Computed values

formula, system, functional, remark, result
"InGaZnO4 (amorphous, quench rate = 3 K/ps)", "Zn atom (neighbours O at 1.91, 1.94, 1.95 and 2.12 Å; H at 1.82 Å; nearest metal In at 3.22 Å; 1.82 Å from the defect) at interstitial H (charge 0; as H on metal; nearest metals Zn at 1.8 Å, Ga at 2.7 Å, Zn at 2.8 Å, Ga at 3.1 Å and Ga at 3.2 Å)", LAK on r2SCAN geometries, a learned potential made the glass; this form is never the stable one in HSE06, net s spin on the atom (in its PAW sphere) -0.014 electrons; net p spin on the atom (in its PAW sphere) 0.005 electrons; net d spin on the atom (in its PAW sphere) 0.078 electrons
a-InGaO (In:Ga = 2:1), "Ga atom (neighbours O at 1.81, 1.86 and 1.87 Å; nearest metal Ga at 3.12 Å; 1.83 Å from the defect) with the most spin in its sphere at an O vacancy (charge +1; the missing O was bonded to 2 In and 1 Ga; nearest metals Ga at 1.8 Å, In at 2.2 Å, In at 2.6 Å, In at 3.2 Å and In at 3.4 Å)", LAK on r2SCAN geometries, a learned potential made the glass; it may ionize in a larger cell; this form is never the stable one in HSE06, net s spin on the atom (in its PAW sphere) 0.073 electrons; net p spin on the atom (in its PAW sphere) 0.083 electrons; net d spin on the atom (in its PAW sphere) 0.012 electrons
amorphous InGaZnO_x (In/Ga/Zn molar ratio 1/3/2), "In atom (neighbours O at 2.04, 2.08, 2.08, 2.24 and 2.25 Å; nearest metal Ga at 3.06 Å; 5.02 Å from the defect) at an O vacancy (charge +1; the missing O was bonded to 3 Ga; nearest metals Ga at 1.7 Å, Ga at 1.8 Å, Ga at 1.9 Å, Zn at 3.5 Å and Zn at 3.5 Å)", r2SCAN, a learned potential made the glass; this form is never the stable one in HSE06, net s spin on the atom (in its PAW sphere) 0.002 electrons; net p spin on the atom (in its PAW sphere) 0.001 electrons; net d spin on the atom (in its PAW sphere) 0.001 electrons
a-GaZnO (Ga:Zn = 1:1), "H atom (neighbours Zn at 1.69 Å (which has 3 O), Zn at 1.69 Å (3 O); nearest O at 2.68 and 2.79 Å) at an O vacancy holding one H (charge 0; as H on metal; the missing O was bonded to 2 Ga and 2 Zn; nearest metals Zn at 1.9 Å, Zn at 2.0 Å, Ga at 2.4 Å, Ga at 2.4 Å and Zn at 3.1 Å)", HSE06 on r2SCAN geometries, a learned potential made the glass; this form is never the stable one in HSE06, net s spin on the atom (in its PAW sphere) 0.002 electrons
amorphous InGaZnO_x (In/Ga/Zn molar ratio 2/3/1), "H atom (neighbours In at 1.98 Å (which has 5 O), In at 2.00 Å (5 O); nearest O at 2.46 and 2.60 Å) at an O vacancy holding one H (charge 0; as H on metal; the missing O was bonded to 1 In and 2 Ga; nearest metals Ga at 1.8 Å, Ga at 1.9 Å, In at 2.2 Å, Ga at 3.5 Å and Ga at 3.8 Å)", r2SCAN, a learned potential made the glass; this form is never the stable one in HSE06, net s spin on the atom (in its PAW sphere) 0.020 electrons